Computed values

Fr2RbSbBr6 (Fm-3m, no. 225); r2SCAN+rVV10; d_NN(Sb–Br) 2.78 Å; d_NN(Rb–Br) 3.17 Å; d_NN(Fr–Br) 4.21 Å
Ba2LaFeO5 (P2_1/c, no. 14); r2SCAN+U; d_NN(Fe–O) 1.87 Å; d_NN(La–O) 2.35 Å; d_NN(Ba–O) 2.66 Å